[HSE] C10H4Cl8N2Zn (space group P4_2nm, No. 102): calculated band gap = 4.39 eV
[HSE] BaIr(PO4)2 (space group C2/m): calculated band gap = 1.56 eV
[r2SCAN+U] Mn(SeO3)2 (space group P21/c): log moment slope with log volume = 0.14, hydrostatic bulk modulus = 36.3 GPa
[r²SCAN] Ba2Pd3GaSn4 (space group P-4m2, No. 115): absorption of a small sphere in water (400 to 700 nm) = 27 μm²/μm³, absorption of a small sphere in water (700 to 1350 nm) = 5.7 μm²/μm³